According to r2SCAN, Rb2LiAlH6 (space group P-3m1) has a net magnetic moment μ of 0.00 μB per atom.